DFT results

| compound | system | method | remark | result |
|---|---|---|---|---|
| M-phase (P21/c) Hf₀.₅Zr₀.₅O₂ (011) film with 8 layers of metal ions and vacuum on both sides | alternating planes of hafnium and zirconium, uptake of 1 HF per 38 Å² cell on each face | r²SCAN+rVV10 | not checked against measurements; sensitive to the arrangement of H | layer-averaged cation Bader charge (cation layer 1, numbered from the side with the higher vacuum level) 2.66 e; layer-averaged cation Bader charge (cation layer 2, numbered from the side with the higher vacuum level) 2.66 e; layer-averaged cation Bader charge (cation layer 3, numbered from the side with the higher vacuum level) 2.66 e; layer-averaged cation Bader charge (cation layer 4, numbered from the side with the higher vacuum level) 2.66 e; layer-averaged cation Bader charge (cation layer 5, numbered from the side with the higher vacuum level) 2.66 e; layer-averaged cation Bader charge (cation layer 6, numbered from the side with the higher vacuum level) 2.66 e |
| unsupported (100) slab of rutile SnO₂ (space group P42/mnm) containing 6 cation layers | 2×1 cell of 30 Å² with 2 (O → 2 F) exchanges per face | r²SCAN+rVV10 | not checked against measurements | layer-averaged cation Bader charge (cation layer 1 from the surface, mean of top and bottom) 2.68 e; layer-averaged cation Bader charge (cation layer 2 from the surface, mean of top and bottom) 2.60 e; layer-averaged cation Bader charge (cation layer 3 from the surface, mean of top and bottom) 2.60 e |